formula	space group	system	theory	remark	result
reaction ScCp3* → ScCp2* + (Cp)* on Al/Sc-terminated Al3Sc(111) precovered with 3.4 C2H5 per nm²	-	in-plane cell area 2.03 nm²	harmonic transition-state theory on r2SCAN+rVV10//rev-vdW-DF2	the same calculation in rev-vdW-DF2 missed its lab check on clean surfaces' barriers; the layer rearranges into a higher form than its reference, and a lower one may exist; only an estimate, as no saddle converged; may be too fast, as any rise to the separated fragments isn't counted	log10(k_f/s⁻¹) at 200 °C 11.0; log10(k_f/s⁻¹) at 300 °C 11.2; log10(k_f/s⁻¹) at 400 °C 11.2
wurtzite gallium(III) nitride	-	complex formed by a Ga vacancy defect and substitutional Zn on the Ga site, N↑ − N↓ equivalent to 2 μB at q = -2 and 1 μB at q = -3, higher-lying local minimum at q = -3	HSE06 hybrid DFT	the pair isn't bound at some charges	(2-/3-) defect level above the top of the valence band 2.22 eV; (2-/3-) defect level below the bottom of the conduction band 0.99 eV
monoclinic hafnium dioxide	-	complex formed by substitutional N on the O site and substitutional N on the O site, 3-fold Hf-coordinated O site (mean distance 2.08 Å) and 3-fold Hf-coordinated O site (mean distance 2.08 Å), total magnetic moment 1 μB for q = +3 and 2 μB for q = +2, metastable configuration for q = +3	HISS + one-dimensional multiphonon theory with HSE06 coupling	it has rearranged away from the named sites; the spin is unsure; the host also self-traps holes; the repulsion is overstated; such values missed their lab check badly, and real capture can be far faster	σ_p (direct multiphonon, 300 K, q = +2) 1.9e-21 cm²
CdTe (cadmium(II) telluride)	F-43m	(110) equi-biaxial tensile straining with free Poisson relaxation perpendicular to the plane	r2SCAN meta-GGA	on a k-mesh that may miss the band edges; past the first instability in r2SCAN	calculated bandgap under a biaxial strain of 12% 0.00 eV; calculated bandgap under a biaxial strain of 14% 0.00 eV; calculated bandgap under a biaxial strain of 16% 0.00 eV; calculated bandgap under a biaxial strain of 18% 0.00 eV
Os adatom on Rh(111)	-	-	DFT (PBEsol)	the same calculation in r2SCAN+rVV10 missed its lab check on metal adatoms; functionals disagree on its spin	E_ads (vs. isolated atom, negative = bound) -6.233 eV
solid Co(C8H15N2O)2 (C8H15N2O has SMILES CC([O-])=C(C)N=NC(C)(C)C)	-	crystallizing as discrete molecules in P21212, with Z = 6 for the primitive cell	rev-vdW-DF2	-	mass density 1.332 g/cm3; shortest unit-cell edge 8.045 Å; intermediate lattice parameter 11.102 Å; length of the longest crystallographic axis 30.929 Å
HfSiO4	I41/amd	Si on Hf's site next to Si on Hf's site, charge +2, spin 1, about C1 symmetry, nucleus: Si with 4 O at 1.60 to 1.71 Å, part of the defect, 7.06 Å from the atom with the most spin	DD-PBE0 on HSE06 geometries	the isotropic part lacks core polarization	²⁹Si isotropic hf coupling (A_xx + A_yy + A_zz)/3 -0.01 MHz; A_dip(²⁹Si) (A∥ = A_iso + 2A_dip) -0.05 MHz
gaseous SnMe2Br2	-	name: dibromodimethyltin	binary-encounter-Bethe (BEB) theory on Hartree-Fock orbitals with an ωB97M-V threshold	this method missed its lab check	maximum total electron-impact ionization cross section 17.2 Å²